First-principles data

Formula & Space group & System & Method & Remark & Result \\
\hline
isolated neutral Os–Ir atom pair & - & lowest-energy electronic solution found, vs. two non-interacting atoms & scalar-relativistic r2SCAN & not checked against measurements; lacks spin-orbit coupling, which matters here & energy relative to the separated atoms at R = 1.8 Å -0.241 eV; energy relative to the separated atoms at R = 2 Å -3.820 eV \\
bixbyite In2O3 & Ia-3 & Zn on In's site next to interstitial F, charge -1, spin 1/2, on the In site with 6 O at a mean 2.18 Å, about C1 symmetry, nucleus: In with 6 O at 2.13 to 2.27 Å, 2.27 Å from the atom with the most spin & r2SCAN on HSE06 geometries & - & NQCC of ¹¹⁵In 89.4 MHz; net spin within the atom's Voronoi cell -0.004 electrons \\